Compound, Space group, System, measured, Method, Remark, Result
rock-salt HfN, Fm-3m, "neutral N vacancy, 32-atom cell", -, GGA-PBE, -, DOS near E_F (about ±0.4 eV) 0.330 states/eV per atom
zirconium sulfocarbide MAX phase, -, "(11-20) facet, slab thickness = 5.1 Å", -, GGA-PBEsol, -, surface formation energy 2.43 J/m^2
Tl2ZnICl3, P21, -, -, SCAN, doubtful: it includes the strain energy of another functional's geometry, formation energy referenced to the P21 phases of Tl2ZnI4 and Tl2ZnCl4 16.39 meV/atom
tetragonal LaGeSn, "I-4m2, No. 119", "(1 0 0) facet, slab thickness = 4.3 Å", -, GGA-PBE, -, electron work function 3.51 eV
BiSbS3, R3m, "sheet, 3 layers", -, PBE+D3(BJ), -, energy of cleavage 0.35 J/m^2
orthorhombic barium selenate, "Pnma, No. 62", "(1 0 0) facet, slab thickness = 13.7 Å", -, vdW-DF2, -, E_vac − E_CBM 2.43 eV
orthorhombic Zn5S2Se2Te, "Imm2, No. 44", -, -, MACE-MPA-0 (machine-learned potential), -, volume per atom 23.4 Å³ per atom
galena (PbS), Fm-3m, -, "shear modulus = 32.6 GPa (galena, isotropic mean value for mineral), Young's modulus = 83.3 GPa (galena), C11 = 127 GPa (rock salt, 300 K), C12 = 29.8 GPa (300 K), C44 = 25 GPa (single crystal), Poisson's ratio = 0.27 (cubic, polycrystal, 293 K)", r²SCAN, -, G_Hill 33.51 GPa; modulus of elasticity (Hill average) 84.90 GPa; elastic stiffness c11 146.1 GPa; elastic stiffness c12 17.92 GPa; elastic stiffness c44 21.03 GPa; ν_H 0.267
lead monotelluride, -, "film with its surfaces parallel to the (010) planes, around 8 angstroms thick, outermost tellurium swapped out for selenium", -, GGA-PBEsol, -, VBM depth below vacuum 4.83 eV
stannic sulfide, -, "Se incorporated on the S sublattice in a sheet, 1/24 substitution", -, HSE06+D3(BJ), -, theoretical widest band gap in the vicinity of the Fermi level 2.305 eV; theoretical energy gap between occupied and unoccupied states 2.305 eV
monoclinic MgCdCl4, "C2/m, No. 12", -, -, LDA, -, m_e* 0.41 m₀
monoclinic Ba2Ni5Ge4, "C2/m, No. 12", "(1 0 0) facet, slab thickness = 10.8 Å", -, WC, doubtful, DOS near E_F (about ±0.2 eV) 0.515 states/eV per atom
trigonal lanthanum oxyselenide, "P-3m1, No. 164", "(11-20) facet, slab thickness = 6.1 Å", -, SevenNet-0+D3(BJ) (machine-learned potential), -, surface formation energy 1.00 J/m^2
rhombohedral Zn3S2Se, "R3m, No. 160", "(11-20) facet, slab thickness = 3.9 Å", -, LDA, -, E_vac − E_CBM 2.84 eV
CuNiTe2, -, "(10-10) film, about 7 Å thick", -, GGA-PBE, -, DOS near E_F (about ±0.2 eV) 0.853 states/eV per atom
zinc-blende CdSe, F-43m, "(110) surface, 10.8 Å film", "CdSe (phase not stated): ionisation energy = 6.62 eV (single crystal, (110) face, 1x1 surface)", PBE+D3(BJ), -, VBM depth below vacuum 5.63 eV